Simulation summary

## HfN (P63/mmc), (10-10) surface, 5.4 Å film
r²SCAN+D3(BJ) results
work function φ: 3.98 eV
measured: HfN (Fm-3m): work function = 3.7 eV

## SrRhGa3(100) surface (I4mm), slab thickness = 10.8 Å
rev-vdW-DF2 results
work function φ: 3.79 eV

## MgPt5Pd2(100) surface (I4/mmm), slab thickness = 7.8 Å
r²SCAN+SOC results
work function φ: 5.03 eV

## LuHCl (R-3m), sheet, 3 layers
r²SCAN+rVV10+SOC results
remark: doubtful
work function φ: 3.08 eV

## Ti2TaW2Mo4(100) surface (C2/m), slab thickness = 12.7 Å
r²SCAN+rVV10+SOC results
work function φ: 4.30 eV

## HfZr2N(010) surface (Immm), slab thickness = 6.6 Å
v2-sregTM results
work function φ: 3.55 eV

## CoNi3(110) surface (P4/mmm), slab thickness = 5.2 Å
optPBE-vdW results
work function φ: 5.07 eV

## Y5Cu4Al(101) surface (P4/mmm), slab thickness = 10.1 Å
SG4 results
work function φ: 3.37 eV